First-principles data

With r2SCAN, we obtain for orthorhombic Sr₃AlAs₃ in Cmce a longest Sr bond length in the first coordination shell of 3.582 Å.
Calculations on orthorhombic Ba₃SrSi₈ in Cmmm (+0.8% equibiaxial strain in (001)) with PBEsol yield a longest Sr bond length in the first coordination shell of 3.450 Å and a lattice strain perpendicular to the (001) planes of -0.593 %.
With PBE, we obtain for orthorhombic BaSr₂Ru₃O₉ in Cmmm (-1.5% equibiaxial strain in (100)) a longest Sr bond length in the first coordination shell of 2.855 Å and a lattice strain perpendicular to the (100) planes of 1.260 %.
Calculations on orthorhombic Ba₃SrSn₄O₁₂ in Pmm2 (+2.4% [100] uniaxial strain) with PBEsol yield a longest Sr bond length in the first coordination shell of 3.198 Å and an average transverse strain of -0.535 %.